According to Meep, on r2SCAN, orthorhombic VAs (Cmcm, No. 63) has a WGP extinction ratio at 365 nm of 30.5 dB and an optical transmission through the wire-grid polarizer (WGP) at 365 nm of 65 %.
According to Meep, on r2SCAN, Pr2Zn7Al (P-4m2) has a WGP extinction ratio at 365 nm of 30.5 dB and an optical transmission through the wire-grid polarizer (WGP) at 365 nm of 66 %.